First-principles data

cubic MgO6Pb2Te / DFT-r2SCAN / electronic dielectric permittivity εel (r2SCAN meta-GGA) 5.12